Simulation summary

At the GGA-PBE level, PdPtGaAl (No. 99) shows a DOS within ~0.2 eV of EF of 0.383 states/eV per atom and an average Fermi velocity of 8.180 10⁵ m/s.